According to BEEF-vdW, a two-dimensional (2D) nanosheet of GaIn₇Se₅S₃ in Pm (1-layer) has a theoretical direct gap Eg,dir of 1.725 eV.

According to r2SCAN, a neutral Ni antisite on the Cr site (NiCr) in Ni₂Cr in I4/mmm (Ni-rich environment, 27 atoms per supercell) has a defect formation enthalpy ΔHf of 0.39 eV.

According to PET-OMat-S (machine-learned potential), the Ga₂In₂N₃As(010) surface in Cm (8.5 Å thick) has a surface energy γ of 0.48 J m⁻².

According to HSE06, a neutral vacant N site (VN) (site 3 of 4) in AlScN₂ in P2/m (32 atoms per supercell) has a theoretical maximum bandgap in the neighbourhood of the Fermi energy of 0.988 eV and a theoretical ε(lowest unoccupied) − ε(highest occupied) of 0.000 eV.

At the PBEsol+D3(BJ) level, a neutral vacant K site (VK) in CdKFCl₂ in P2₁/m (30 atoms per supercell) shows a cell spin magnetic moment of 1 μB and a maximum spin magnetic moment on a single atom of 0.162 μB.

At the r2SCAN+rVV10 level, a sheet of SnGeSe3 in P21/c (1 layer) shows an EA of 3.84 eV.

According to HSE12s, a (110)-oriented film of Pd₂Nb (thickness ≈ 9 Å) has a theoretical band gap of 0.00 eV.

At the MGGAC level, CoTa2Se6 in C2/m shows a near-Fermi-level density of states (DOS, window half-width ≈ 0.4 eV) of 0.377 states/eV per atom.

According to PBEsol, GaRhV₂ in I4/mmm has an incompressibility of 210 GPa.

At the PET-OMat-S (machine-learned potential) level, Ag₄La in Cmcm shows a formation energy per atom of -0.15 eV per atom.

According to PBEsol, Ba₂As₅P in Cm has an incompressibility of 41 GPa.

According to r2SCAN, Ti₂GeO₆ in P4₂/mnm has a mh* (harmonic average over directions) of 1.806 mₑ.

According to LDA, Co on the Cu site (CoCu) in Al₄Cu₂Fe in I4/mmm (25% Co substitution) has a near-Fermi-level density of states (DOS, window half-width ≈ 0.4 eV) of 0.594 states/eV per atom, a cell spin magnetic moment of 0.000 μB, a maximum spin magnetic moment on a single atom of 0.000 μB and a spin polarization ratio near the Fermi energy of -3.97 %.

According to r2SCAN, the (001) surface of WRu12 in Im-3 (10.7 Å film) has a surface energy γ of 2.86 J m⁻².

According to LDA, the NiIr₂(001) surface in Pnma (11.8 Å thick) has a near-Fermi-level density of states (DOS, window half-width ≈ 0.2 eV) of 1.643 states/eV per atom.

According to PBEsol, the In₄Ag₂Au₃(112̄0) surface in P3m1 (9.0 Å thick) has a surface energy γ of 0.78 J m⁻².

According to BEEF-vdW, Ti on the Cr site (TiCr) in Ag₂Pd₉Cr in P4/mmm (1 out of 4) (remark: not the ground state) has a near-Fermi-level density of states (DOS, window half-width ≈ 0.4 eV) of 1.032 states/eV per atom, a spin polarization ratio near the Fermi energy of 18.72 % and a maximum spin magnetic moment on a single atom of 2.953 μB.

According to HISS, Nb₂PdTeSe₅ in Cm has a theoretical band gap of 0.00 eV.

According to HSE06, InSc₂N₃ in Pmmn has a length of lattice vector a of 3.220 Å, a b of 4.543 Å, a c-axis lattice parameter of 9.601 Å, a volumetric mass density of 5.835 g/cm3, a mean nearest-neighbor separation of 2.241 Å and a shortest interatomic contact of 2.211 Å.

At the PBEsol level, a neutral vacant Ti site (VTi) in TiZrN₂ in P3̄m1 (32 atoms per supercell, pure elements as reference) shows a defect formation enthalpy ΔHf of 4.93 eV.

According to HSE03, SnZnCu₂S₄ in I4̄2m has a theoretical maximum bandgap in the neighbourhood of the Fermi energy of 1.055 eV and a theoretical ε(lowest unoccupied) − ε(highest occupied) of 1.055 eV.

According to PBEsol, ZnLi₃Ru₂Zr₆ in I4mm has an incompressibility of 95 GPa.

According to r2SCAN+SOC, the Nb₅Ge(010) surface in Cmmm (20.3 Å thick) has a near-Fermi-level density of states (DOS, window half-width ≈ 0.2 eV) of 0.934 states/eV per atom.

According to PET-MAD-S 1.6 (machine-learned potential), Ti₅CN₄ in I4/mmm has a lowest optical phonon frequency at Γ (imaginary shown as negative) of 143.2 1/cm.